| Crystal | Space group | Functional | Remark | Result |
|---|---|---|---|---|
| Ca2ScRuO6 | #225 | PBEsol | not the ground state; doubtful | elastic tensor component C11 337.8 GPa; elastic tensor component C12 80.63 GPa; elastic tensor component C44 -46.99 GPa |
| La2NiAs2 | #139 | MACE-MPA-0 (machine-learned potential) | - | elastic tensor component C11 104.5 GPa; elastic tensor component C12 57.68 GPa; elastic tensor component C13 -12.14 GPa; elastic tensor component C33 83.42 GPa; elastic tensor component C44 -23.88 GPa |
| NaAlTe2 | #115 | PBEsol+D3(BJ) | - | elastic tensor component C11 63.15 GPa; elastic tensor component C12 9.58 GPa; elastic tensor component C13 22.89 GPa; elastic tensor component C33 52.46 GPa; elastic tensor component C44 -2.75 GPa |
| PbLaS2F | #129 | PBEsol | doubtful: the cell is unstable against strain in DFT | elastic tensor component C11 104.5 GPa; elastic tensor component C12 46.30 GPa; elastic tensor component C13 41.86 GPa; elastic tensor component C33 80.28 GPa; elastic tensor component C44 -14.61 GPa |
| HgPbS2 | #115 | PBEsol | doubtful: the cell is unstable against strain in DFT | elastic tensor component C11 60.64 GPa; elastic tensor component C12 35.06 GPa; elastic tensor component C13 44.95 GPa; elastic tensor component C33 58.03 GPa; elastic tensor component C44 -36.44 GPa |
| AlHfPtPd | #216 | SevenNet-l3i5 (machine-learned potential) | - | elastic tensor component C11 158.2 GPa; elastic tensor component C12 186.6 GPa; elastic tensor component C44 -465.8 GPa |
| K2PbZnF6 | Fm-3m | PBEsol | doubtful: the cell is unstable against strain in DFT | elastic tensor component C11 110.9 GPa; elastic tensor component C12 33.18 GPa; elastic tensor component C44 -42.42 GPa |
| SrHg2As2 | #166 | PET-MAD-S 1.6 (machine-learned potential) | doubtful: the cell is unstable against strain in DFT | elastic tensor component C11 94.80 GPa; elastic tensor component C12 26.06 GPa; elastic tensor component C13 2.75 GPa; elastic tensor component C33 25.01 GPa; elastic tensor component C44 -13.81 GPa |
| SbGaS3 | #161 | PBEsol | doubtful: the cell is unstable against strain in DFT | elastic tensor component C11 84.93 GPa; elastic tensor component C12 72.66 GPa; elastic tensor component C13 26.51 GPa; elastic tensor component C33 62.73 GPa; elastic tensor component C44 0.63 GPa |
| rubidium dibromoiodate (RbIBr2) | #194 | MACE-MPA-0 (machine-learned potential) | - | elastic tensor component C11 7.48 GPa; elastic tensor component C12 4.54 GPa; elastic tensor component C13 7.74 GPa; elastic tensor component C33 14.47 GPa; elastic tensor component C44 -0.93 GPa |
| Mg5HgO6 | #164 | PBEsol | doubtful: the cell is unstable against strain in DFT | elastic tensor component C11 279.4 GPa; elastic tensor component C12 85.16 GPa; elastic tensor component C13 79.86 GPa; elastic tensor component C33 316.9 GPa; elastic tensor component C44 -1462 GPa |
| NaRb2TlI6 | #148 | PBEsol | - | elastic tensor component C11 20.09 GPa; elastic tensor component C12 12.82 GPa; elastic tensor component C13 8.12 GPa; elastic tensor component C33 13.41 GPa; elastic tensor component C44 -1.07 GPa |
| MoAl4 | #87 | PBEsol | doubtful: the cell is unstable against strain in DFT | elastic tensor component C11 124.1 GPa; elastic tensor component C12 169.5 GPa; elastic tensor component C13 92.98 GPa; elastic tensor component C33 202.0 GPa; elastic tensor component C44 50.00 GPa |
| Ba2TlSbO6 | #87 | PBEsol | doubtful: the cell is unstable against strain in DFT | elastic tensor component C11 199.8 GPa; elastic tensor component C12 83.25 GPa; elastic tensor component C13 90.85 GPa; elastic tensor component C33 191.5 GPa; elastic tensor component C44 -95.53 GPa |
| Cs4ZnAs2 | #166 | MACE-MPA-0+D3(BJ) (machine-learned potential) | - | elastic tensor component C11 17.78 GPa; elastic tensor component C12 5.41 GPa; elastic tensor component C13 7.69 GPa; elastic tensor component C33 24.57 GPa; elastic tensor component C44 -5.63 GPa |
| Ta2AuSi | #123 | HSEsol | doubtful: the cell is unstable against strain in DFT | elastic tensor component C11 362.3 GPa; elastic tensor component C12 144.6 GPa; elastic tensor component C13 158.9 GPa; elastic tensor component C33 348.3 GPa; elastic tensor component C44 110.3 GPa |